compound; space group; method; elastic constant (C11) [GPa]; elastic constant (C12) [GPa]; elastic constant (C13) [GPa]; elastic constant (C33) [GPa]; elastic constant (C44) [GPa]; elastic constant (C14) [GPa]
ScIn2CrS6; R3; r2SCAN and PBEsol+U; 145; 67.6; 59.7; 128; 41.5; -3.4